Cs3Pb2C3O9I (space group C2/m, #12) was studied in r²SCAN, where its average on-site force constant of Cs equals 31 N/m, its average on-site force constant of Pb equals 126 N/m, its average on-site force constant of C equals 862 N/m, its average on-site force constant of O equals 367 N/m and its average on-site force constant of I equals 20 N/m.
calcium pyrovanadate (Ca2V2O7) (space group C2/m, #12) was studied in r²SCAN, where its average on-site force constant of Ca equals 123 N/m, its average on-site force constant of V equals 795 N/m and its average on-site force constant of O equals 245 N/m.